First-principles data

copper aluminum vanadium oxide (Cu₈Al₁₅VO₃₂) in C2/m was studied in r2SCAN+U, where its shear modulus of elasticity equals 92 GPa and its Young modulus equals 239 GPa.
intermetallic YZnSn₂ in P4/nmm was studied in r²SCAN, where its shear modulus of elasticity equals 36 GPa and its Young modulus equals 91 GPa.
intermetallic Ba₃Sn₂ in P4/mbm was studied in r2SCAN+rVV10, where its shear modulus of elasticity equals 13 GPa and its Young modulus equals 32 GPa.
Within r2SCAN+rVV10, titanium antimonide (TiSb₂) in I4/mcm is found to have a shear modulus of elasticity of 58 GPa and a Young modulus of 145 GPa.
Within PBEsol, tantalum vanadium carbide (TaV₃C) in Pnma is found to have a shear modulus of elasticity of 137 GPa and a Young modulus of 347 GPa.
calcium iron oxide (Ca₂Fe₇O₁₁) in C2/m was studied in r2SCAN+U, where its shear modulus of elasticity equals 74 GPa and its Young modulus equals 192 GPa.
In8Rh(PF6)7F6 in P1 was studied in r²SCAN, where its shear modulus of elasticity equals 4 GPa and its Young modulus equals 11 GPa.
intermetallic Pt₂ZnAl in P4/mmm was studied in r²SCAN, where its shear modulus of elasticity equals 77 GPa and its Young modulus equals 204 GPa.
Within r2SCAN+U, double perovskite Ca₂ZnWO₆ is found to have a shear modulus of elasticity of 67 GPa and a Young modulus of 177 GPa.
Within r²SCAN, intermetallic Y₃Mg in P6₃/mmc is found to have a shear modulus of elasticity of 24 GPa and a Young modulus of 59 GPa.
Sr₂CuFeO₃S in P4/nmm was studied in r²SCAN, where its shear modulus of elasticity equals 55 GPa and its Young modulus equals 141 GPa.
zircon-type LuVO₄ in I4₁/amd was studied in r²SCAN, where its shear modulus of elasticity equals 58 GPa and its Young modulus equals 155 GPa.
intermetallic Li₅Sn₂ in R-3m was studied in r²SCAN, where its shear modulus of elasticity equals 26 GPa and its Young modulus equals 61 GPa.
hafnium zirconium technetium oxide (Hf₁₄ZrTcO₃₂) in P1 was studied in r²SCAN, where its shear modulus of elasticity equals 101 GPa and its Young modulus equals 263 GPa.
Within r²SCAN, intermetallic Cr₂Rh₃ in I4/mmm is found to have a shear modulus of elasticity of 118 GPa and a Young modulus of 296 GPa.
Within r2SCAN+rVV10, ordered AgGa₀.₅Al₀.₅Te₂ in I-4 is found to have a shear modulus of elasticity of 17 GPa and a Young modulus of 46 GPa.